Calculated properties

Compound, Space group, Method, Result, observed
Cs2NaGaF6, Fm-3m, DFT (r2SCAN), ε∞ 2.27; frequency of the lowest-lying optic mode at the zone centre 84 cm-1; highest zone-centre vibrational frequency including the LO shift 495 cm-1, -
cesium indium fluoride Cs2InF5, P4/mmm, DFT (r2SCAN), ε∞ 2.04; frequency of the lowest-lying optic mode at the zone centre 43 cm-1; highest zone-centre vibrational frequency including the LO shift 519 cm-1, -
BeSiS, Pnma, DFT (r2SCAN), ε∞ 7.94; frequency of the lowest-lying optic mode at the zone centre 107 cm-1; highest zone-centre vibrational frequency including the LO shift 643 cm-1; average frequency of the IR-active modes 421 cm-1, -
LiGeSbTe3, P3m1, DFT (r2SCAN), ε∞ 24.33, -
potassium lithium vanadium oxide K2LiVO4, C2/m, DFT (r2SCAN), ε∞ 2.78; lowest optical phonon frequency 50 cm-1; highest zone-centre vibrational frequency including the LO shift 919 cm-1; polar coupling factor 1/ε(∞) − 1/ε(0) 0.229, -
titanium oxide TiO2, C2/m, DFT-PBEsol, ε∞ 6.90; frequency of the lowest-lying optic mode at the zone centre 58 cm-1; highest zone-centre vibrational frequency including the LO shift 793 cm-1; maximum principal value of the titanium Born effective charge tensor 7.51 e; highest principal index of refraction 2.82, "TiO2 (rutile, P42/mnm): electronic permittivity 7.33 (low temperature)"
LaMgNSe, P3m1, DFT (r2SCAN), ε∞ 5.88; frequency of the lowest-lying optic mode at the zone centre 89 cm-1; highest zone-centre vibrational frequency including the LO shift 644 cm-1, -
rubidium calcium lutetium fluoride Rb7CaLu6F27, Imm2, DFT (r2SCAN), ε∞ 1.97; frequency of the lowest-lying optic mode at the zone centre 11 cm-1; highest zone-centre vibrational frequency including the LO shift 546 cm-1, -
sodium calcium antimonide NaCaSb, P-62m, DFT (r2SCAN), ε∞ 8.38, -
Nd8Ti8O19Se9, P4/mmm, DFT (r2SCAN), ε∞ 7.15; lowest optical phonon frequency -64 cm-1; highest zone-centre vibrational frequency including the LO shift 1017 cm-1; highest principal index of refraction 2.78; maximum principal value of the titanium Born effective charge tensor 8.77 e, -
LiY3SiS7, P6_3, DFT (r2SCAN), ε∞ 6.47, -
Ti(SCN)2Cl2, P-1, DFT (r2SCAN), ε∞ 5.32, -
indium gallium selenide InGa3Se6, P1, DFT (r2SCAN), ε∞ 6.87; frequency of the lowest-lying optic mode at the zone centre 51 cm-1; highest zone-centre vibrational frequency including the LO shift 297 cm-1, -
lithium titanium oxide Li2TiO3, Pmmn, hybrid DFT (HSE06), ε∞ 4.20; frequency of the lowest-lying optic mode at the zone centre 62 cm-1; highest zone-centre vibrational frequency including the LO shift 879 cm-1, -
Ca2ScNbO6, P21/c, DFT (r2SCAN), ε∞ 4.54; frequency of the lowest-lying optic mode at the zone centre 109 cm-1; highest zone-centre vibrational frequency including the LO shift 793 cm-1; average frequency of the IR-active modes 188 cm-1, -
SrHgO2, R-3m, DFT (r2SCAN), ε∞ 3.57; frequency of the lowest-lying optic mode at the zone centre 95 cm-1; highest zone-centre vibrational frequency including the LO shift 707 cm-1; lowest IR-active phonon frequency 95 cm-1; zero-frequency birefringence 0.37, -
potassium sodium sulfide KNaS, Pnma, DFT (r2SCAN), ε∞ 3.32; lowest optical phonon frequency 84 cm-1; highest zone-centre vibrational frequency including the LO shift 277 cm-1; Na vibrational wavenumber (in phase with its own images) 175 cm-1, -
rubidium tin bromide RbSnBr3, Imma, DFT (r2SCAN), ε∞ 5.21, -
ZrNI, C2/c, DFT (r2SCAN), ε∞ 5.56, -
trigonal Li2ZrF6, -, DFT (r2SCAN), ε∞ 2.27; lowest optical phonon frequency 165 cm-1; highest zone-centre vibrational frequency including the LO shift 634 cm-1; highest principal index of refraction 1.51; maximum principal value of the zirconium Born effective charge tensor 4.60 e, -
Zr2O3(C4O4), Cmmm, DFT (r2SCAN), ε∞ 3.39, -
Ca7Mg5Te4O24, P-4, DFT (r2SCAN), ε∞ 3.43; frequency of the lowest-lying optic mode at the zone centre -60 cm-1; highest zone-centre vibrational frequency including the LO shift 810 cm-1, -
AgSbP2S6, R-3, DFT (r2SCAN), ε∞ 6.86; frequency of the lowest-lying optic mode at the zone centre 15 cm-1; highest zone-centre vibrational frequency including the LO shift 588 cm-1, -
MgP2O6, C2/c, DFT (r2SCAN), ε∞ 2.49, -
lithium fluoride LiF, R3m, DFT (r2SCAN), ε∞ 1.83; frequency of the lowest-lying optic mode at the zone centre 35 cm-1; highest zone-centre vibrational frequency including the LO shift 690 cm-1; average frequency of the IR-active modes 448 cm-1, "LiF (cubic, Fm-3m): electronic permittivity 1.9"
Li4CuSbO5, C2/m, DFT (r2SCAN), ε∞ 3.65; frequency of the lowest-lying optic mode at the zone centre 115 cm-1; highest zone-centre vibrational frequency including the LO shift 790 cm-1; lowest IR-active phonon frequency 118 cm-1; zero-frequency birefringence 0.84, -
HoCu3Cl6, P31m, DFT (r2SCAN), ε∞ 3.46; frequency of the lowest-lying optic mode at the zone centre 37 cm-1; highest zone-centre vibrational frequency including the LO shift 317 cm-1; average frequency of the IR-active modes 61 cm-1, -
Na2Zr3H4O5, R3m, DFT (r2SCAN), ε∞ 4.41, -
CaMg2TeO6, R3, DFT (r2SCAN), ε∞ 3.31; frequency of the lowest-lying optic mode at the zone centre 206 cm-1; highest zone-centre vibrational frequency including the LO shift 760 cm-1; average frequency of the IR-active modes 301 cm-1, -
Au2O3, Fdd2, DFT (r2SCAN), ε∞ 7.95; frequency of the lowest-lying optic mode at the zone centre 91 cm-1; highest zone-centre vibrational frequency including the LO shift 657 cm-1; average frequency of the IR-active modes 416 cm-1, -
Li2(BF4)F, I4_1/amd, DFT (r2SCAN), ε∞ 1.85; lowest optical phonon frequency 37 cm-1; highest zone-centre vibrational frequency including the LO shift 1183 cm-1; polar coupling factor 1/ε(∞) − 1/ε(0) 0.353, -
Sr2NF, R-3m, DFT (r2SCAN), ε∞ 4.29, -